Calculated properties

crystal  space group  case  theory  result
TaMoTe2Se2  -  sheet  WC  formation energy from the elements -0.44 eV per atom
Pt₂InAs  Pmn2₁  -  PBEsol  lattice parameter a 3.709 angstrom; lattice parameter b 6.272 angstrom; c-axis lattice parameter 6.089 angstrom; calculated density 13.60 g/cm^3; ⟨d_NN⟩ 2.569 angstrom; shortest interatomic distance d_min 2.515 angstrom